{"compound": "Ti6C2O", "space_group": "C2/m", "method": "r2SCAN", "volume [Å³/atom]": 13.0}
{"compound": "Hf4C3", "space_group": "C2/m", "method": "r2SCAN", "root-mean-square Fermi velocity [10⁵ m/s]": 4.90}
{"compound": "Ca2NiO6Te (010)", "space_group": "P2_1/c", "method": "r2SCAN+U", "surface energy [J/m2]": 1.37}
{"compound": "PdTi2V", "space_group": "P4/mmm", "method": "r2SCAN", "shear modulus [GPa]": 54, "Young's modulus [GPa]": 143}
{"compound": "Bi2NiMnO6 (bismuth nickel manganese oxide)", "space_group": "P2_1/c", "system": "(11-1) surface plane", "method": "r2SCAN", "remark": "may be polar", "surface energy [J/m2]": 0.95}
{"compound": "KTl(CN)4 (potassium tetracyanothallate(III))", "space_group": "I4_1/a", "method": "r2SCAN", "formation energy [eV/atom]": 0.34}
{"compound": "Na3YSi6O15", "space_group": "C2/m", "method": "r2SCAN", "bulk modulus [GPa]": 72}
{"compound": "NTiZr2", "space_group": "P6_3/mmc", "method": "r2SCAN", "remark": "the magnetic order is undecided", "largest atomic moment [μB]": 0.22, "magnetisation [T]": 0.00, "size of the spin polarisation at Fermi level [%]": 0.00, "lead of parallel spins over the best other order [meV per magnetic atom]": -1}
{"compound": "Ag6InLi3", "space_group": "P2_1/m", "method": "r2SCAN", "density [g/cm³]": 7.61, "energy above competing phases [meV/atom]": 37, "cohesive energy [eV/atom]": 2.58, "states at Fermi level [per eV per atom]": 0.27}
{"compound": "SrSn3O4", "space_group": "P-62c", "method": "r2SCAN", "formation energy [eV/atom]": -1.83}
{"compound": "B2 CoAl", "space_group": "Pm-3m", "method": "linear response in LDA", "largest Stoner factor": 0.68}
{"compound": "MnNi2", "space_group": "I41/amd", "method": "r2SCAN", "volume [Å³/atom]": 11.5}
{"compound": "monoclinic Bi2O11Te4", "method": "HSE06", "electronic permittivity": 4.54, "lowest optical vibration at Γ [cm⁻¹]": 21, "highest vibration at Γ, with the longitudinal shift [cm⁻¹]": 801}
{"compound": "MgCdSe2", "space_group": "P-4m2", "method": "r2SCAN, of the electrons alone, at long wavelengths", "birefringence": 0.012, "refractive index": 2.275}
{"compound": "K4Hf5O12", "space_group": "P-3m1", "method": "G₀W₀@r2SCAN", "remark": "or more", "hole mass by G0W0, in the heaviest direction [mₑ]": 50}
{"compound": "OsGe2", "space_group": "C2/m", "method": "r2SCAN", "bulk modulus [GPa]": 181}
{"compound": "Ca5GeSi2", "space_group": "I4/mcm", "method": "r2SCAN", "density [g/cm³]": 2.52, "energy above competing phases [meV/atom]": -3, "cohesive energy [eV/atom]": 3.59, "states at Fermi level [per eV per atom]": 0.23}
{"compound": "LaI2Br", "space_group": "Cmc21", "method": "HSE06+D3", "magnetic moment [μB/atom]": 0.00}
{"compound": "Ca6HfO8", "space_group": "Fm-3m", "method": "r2SCAN", "lattice thermal conductivity in its best direction at 300 K by the Boltzmann equation in r2SCAN [W/(m K)]": 7.56}
{"compound": "Y2AgAl3", "space_group": "R-3m", "method": "r2SCAN", "density [g/cm³]": 5.00, "energy above competing phases [meV/atom]": 14, "cohesive energy [eV/atom]": 4.16, "states at Fermi level [per eV per atom]": 0.59}
{"compound": "LaRh6Si4 (30-31)", "space_group": "P-6m2", "method": "r2SCAN", "surface energy [J/m2]": 2.00}
{"compound": "antifluorite dirubidium oxide (111)", "space_group": "Fm-3m", "method": "r2SCAN+rVV10", "surface energy [J/m2]": 0.28}
{"compound": "Ti2SnO6", "space_group": "P-31m", "system": "gap: HSE06, wavelength: 589, thickness: 500", "method": "r2SCAN with independent particles and HSE06's gap, where absorption reaches 1 per μm", "remark": "by direct transitions alone, 0.70 eV above the indirect gap", "photon energy at which absorption reaches 1 per μm [eV]": 4.11}
{"compound": "Hf4ZrN5", "space_group": "I4/m", "method": "r2SCAN", "resistivity at 300 K of a square wire 8 nm wide in r2SCAN [μΩ cm]": 21.9}